With MACE-MPA-0 (machine-learned potential), we obtain for La2O3 (P6/mmm) (+2% biaxial strain in the (0001) plane) an elastic strain energy of 9.382 meV/atom and an average in-plane stress (tensile positive) of 3.216 GPa. Calculations on a two-dimensional (2D) nanosheet of ZrTiTe4 (+2.4% in-plane biaxial strain) with DFT (PBE) yield an elastic strain energy of 8.086 meV/atom and a mean normal membrane stress (tension positive) of 1.338 N/m. With MACE-MPA-0 (machine-learned potential), we obtain for ZrSnSe4 (#74) (+2% biaxial strain parallel to (100), zero out-of-plane strain) an elastic strain energy of 3.965 meV/atom and an average in-plane stress (tensile positive) of 1.075 GPa. With PET-OMat-S (machine-learned potential), we obtain for Nb3V2N5 (Amm2) (+2% biaxial strain in the (100) plane, other dimensions held) an elastic strain energy of 18.18 meV/atom and an average in-plane stress (tensile positive) of 13.62 GPa. With PET-OMAD-S (machine-learned potential), we obtain for FeB-type ZrSi (under biaxial strain of -0.75% in the (010) plane) an elastic strain energy of 1.614 meV/atom and an average in-plane stress (tensile positive) of -2.054 GPa. Calculations on Ge2Si3 (#166) (under biaxial strain of +3% in the (11-20) plane) with Tersoff (force field) yield an elastic strain energy of 21.05 meV/atom and an average in-plane stress (tensile positive) of 5.108 GPa. With PET-OMAD-S (machine-learned potential), we obtain for Y3ScIn2N6 (Pmmm) (+3% biaxial strain in the (001) plane, other dimensions held) an elastic strain energy of 28.37 meV/atom and an average in-plane stress (tensile positive) of 10.69 GPa. With rigid-ion Morse (force field), we obtain for h-MgO (#194) (-2.4% biaxial strain parallel to (11-20), zero out-of-plane strain) an elastic strain energy of 12.68 meV/atom and an average in-plane stress (tensile positive) of -7.928 GPa. Calculations on Sr3Ca3Au2Hg2 (#38) (under biaxial strain of +1% in the (001) plane) with PET-OMAD-S (machine-learned potential) yield an elastic strain energy of 0.911 meV/atom and an average in-plane stress (tensile positive) of 0.507 GPa. With rigid-ion Morse (force field), we obtain for ZrTiO4 (#119) (under biaxial strain of -3% in the (001) plane) an elastic strain energy of 30.71 meV/atom and an average in-plane stress (tensile positive) of -12.80 GPa. With MACE-MPA-0 (machine-learned potential), we obtain for Ba3HfTi2O9 (#99) (uniaxially strained by -3% along [001], zero transverse strain) an elastic strain energy of 9.064 meV/atom and a uniaxial stress (+ tensile, − compressive) of -8.486 GPa. With GFN1-xTB (tight binding), we obtain for SnSi3 (P3m1) (-1.6% uniaxial strain along [11-20]) an elastic strain energy of 1.852 meV/atom and a uniaxial stress (+ tensile, − compressive) of -1.559 GPa. Calculations on LaYAl2O6 (R32) (-1.5% biaxial strain in the (0001) plane) with SevenNet-0 (machine-learned potential) yield an elastic strain energy of 6.182 meV/atom and an average in-plane stress (tensile positive) of -6.184 GPa. Calculations on Si3Ge2Sn (#156) (under biaxial strain of +1% in the (0001) plane) with PET-MAD-S 1.6 (machine-learned potential) yield an elastic strain energy of 2.125 meV/atom and an average in-plane stress (tensile positive) of 1.441 GPa. Calculations on HfZrTi2O8 (C222) (+4.5% biaxial strain in the (001) plane) with DFT (PBE) yield an elastic strain energy of 30.16 meV/atom and an average in-plane stress (tensile positive) of 8.345 GPa. With PBE+D3(BJ), we obtain for SnMoS4 (#187) (+2% biaxial strain parallel to (0001), zero out-of-plane strain) an elastic strain energy of 10.73 meV/atom and an average in-plane stress (tensile positive) of 4.361 GPa. Calculations on TiPtSi (#216) (under biaxial strain of -2.4% in the (001) plane) with DFT (PBE) yield an elastic strain energy of 12.60 meV/atom and an average in-plane stress (tensile positive) of -4.911 GPa. With AM05, we obtain for Zn4S3Se (#156) (+1.5% biaxial strain parallel to (0001), zero out-of-plane strain) an elastic strain energy of 4.846 meV/atom and an average in-plane stress (tensile positive) of 2.301 GPa. Calculations on YAlO3 (#167) (+0.5% uniaxial strain parallel to [0001]) with DFT (PBE) yield an elastic strain energy of 0.265 meV/atom and a uniaxial stress (+ tensile, − compressive) of 1.632 GPa. Calculations on Fe3MnPtNi (#99) (under biaxial strain of -1.5% in the (001) plane) with PET-OMat-S (machine-learned potential) yield an elastic strain energy of 5.039 meV/atom and an average in-plane stress (tensile positive) of -4.965 GPa. With DFT (PBE), we obtain for MgCdZn2Se4 (#6) (+1.6% biaxial strain parallel to (001), zero out-of-plane strain) an elastic strain energy of 4.176 meV/atom and an average in-plane stress (tensile positive) of 1.715 GPa. With PET-OMat-S (machine-learned potential), we obtain for Sc2V2GeSi (#99) (+1% uniaxial strain parallel to [100]) an elastic strain energy of -0.052 meV/atom and a uniaxial stress (+ tensile, − compressive) of -0.112 GPa. With PET-OMat-S (machine-learned potential), we obtain for SnGe5Se2Te4 (#8) (uniaxially strained by +2% along [001], zero transverse strain) an elastic strain energy of 2.345 meV/atom and a uniaxial stress (+ tensile, − compressive) of 1.267 GPa. Calculations on a two-dimensional (2D) nanosheet of ZrSeTe (+2% in-plane biaxial strain) with MS2 yield an elastic strain energy of 4.607 meV/atom and a mean normal membrane stress (tension positive) of 1.144 N/m.